DFT results

Q: What does PBEsol+DMFT give for V2ZnPd5 [I4/mmm]?
A: The largest screened d-shell local moment in the paramagnetic phase is 2.558 Bohr magnetons and the highest instantaneous on-site magnetic moment of the d electrons is 2.920 Bohr magnetons.

Q: What does PBEsol+DMFT give for infinite-layer SrCuO2?
A: The largest screened d-shell local moment in the paramagnetic phase is 0.169 Bohr magnetons, the highest instantaneous on-site magnetic moment of the d electrons is 0.752 Bohr magnetons and the m*/m_band is 1.629.

Q: What does PBEsol+DMFT give for Ru2Rh [P63/mmc]?
A: The largest screened d-shell local moment in the paramagnetic phase is 0.106 Bohr magnetons, the highest instantaneous on-site magnetic moment of the d electrons is 1.601 Bohr magnetons and the m*/m_band is 1.194.

Task: estimate the PBEsol+DMFT result for W2Ru3Al3 [P-6m2].
Answer: largest screened d-shell local moment in the paramagnetic phase 0.115 Bohr magnetons, highest instantaneous on-site magnetic moment of the d electrons 1.517 Bohr magnetons and m*/m_band 1.102

Task: estimate the PBEsol+DMFT result for FeIr3Al2 [P-3m1].
Answer: largest screened d-shell local moment in the paramagnetic phase 2.839 Bohr magnetons and highest instantaneous on-site magnetic moment of the d electrons 2.987 Bohr magnetons

Task: estimate the PBEsol+DMFT result for Nb2Ta2CN3 [Pm].
Answer: largest screened d-shell local moment in the paramagnetic phase 0.085 Bohr magnetons, highest instantaneous on-site magnetic moment of the d electrons 1.605 Bohr magnetons and m*/m_band 1.043

Task: estimate the PBEsol+DMFT result for TiSeTe [P-3m1].
Answer: largest screened d-shell local moment in the paramagnetic phase 0.110 Bohr magnetons, highest instantaneous on-site magnetic moment of the d electrons 1.550 Bohr magnetons and m*/m_band 1.144

Q: What does PBEsol+DMFT give for 3R-molybdenum disulfide (+1% axial strain in the [0001] direction)?
A: The largest screened d-shell local moment in the paramagnetic phase is 0.000 Bohr magnetons and the highest instantaneous on-site magnetic moment of the d electrons is 1.726 Bohr magnetons.

Q: What does PBEsol+DMFT give for CaPdO3 [P6322]?
A: The largest screened d-shell local moment in the paramagnetic phase is 0.022 Bohr magnetons and the highest instantaneous on-site magnetic moment of the d electrons is 1.107 Bohr magnetons.

Q: What does PBEsol+DMFT give for Co2PtPd [P4/mmm]?
A: The largest screened d-shell local moment in the paramagnetic phase is 1.724 Bohr magnetons and the highest instantaneous on-site magnetic moment of the d electrons is 1.940 Bohr magnetons.

Task: estimate the PBEsol+DMFT result for FeNi2Te4 [C2/m].
Answer: largest screened d-shell local moment in the paramagnetic phase 0.688 Bohr magnetons, highest instantaneous on-site magnetic moment of the d electrons 1.812 Bohr magnetons and m*/m_band 1.506

Task: estimate the PBEsol+DMFT result for Ta2TiSi3C6 [P3m1].
Answer: largest screened d-shell local moment in the paramagnetic phase 0.098 Bohr magnetons, highest instantaneous on-site magnetic moment of the d electrons 1.465 Bohr magnetons and m*/m_band 1.022

Q: What does PBEsol+DMFT give for W2MoS6 [Cm]?
A: The largest screened d-shell local moment in the paramagnetic phase is 0.000 Bohr magnetons and the highest instantaneous on-site magnetic moment of the d electrons is 1.719 Bohr magnetons.

Q: What does PBEsol+DMFT give for Sc2TiZnN [P4/mmm]?
A: The largest screened d-shell local moment in the paramagnetic phase is 0.189 Bohr magnetons, the highest instantaneous on-site magnetic moment of the d electrons is 1.622 Bohr magnetons and the m*/m_band is 1.159.

Task: estimate the PBEsol+DMFT result for ZrPtNiZn [I-4m2].
Answer: largest screened d-shell local moment in the paramagnetic phase 0.128 Bohr magnetons, highest instantaneous on-site magnetic moment of the d electrons 1.002 Bohr magnetons and m*/m_band 1.206

Q: What does PBEsol+DMFT give for IrPdAl4 [C2/m]?
A: The largest screened d-shell local moment in the paramagnetic phase is 0.018 Bohr magnetons, the highest instantaneous on-site magnetic moment of the d electrons is 0.748 Bohr magnetons and the m*/m_band is 1.005.